DFT results

[scalar-relativistic r²SCAN] isolated system of one neutral tantalum atom and one neutral lead atom, lowest electronic state found, unrestricted calculation: net number of unpaired spins at a separation of 1.6 Å = 3, net number of unpaired spins at a separation of 2.4 Å = 3